DFT results

[PET-MAD-S 1.6 (machine-learned potential)] PtCu3Al4 in P4/mmm, no. 123: lowest optical phonon at the zone centre (negative if imaginary) = 76.60 cm⁻¹
[DFT-PBEsol] TaRuRhCo in Pmmm, no. 47: lowest optical phonon at the zone centre (negative if imaginary) = 137.2 cm⁻¹
[DFT-PBE] ordered WSe0.5Te1.5, freestanding sheet: lowest optical phonon at the zone centre (negative if imaginary) = 74.06 cm⁻¹
[DFT (LDA)] Al2SeS in P-6m2: lowest optical phonon at the zone centre (negative if imaginary) = 24.37 cm⁻¹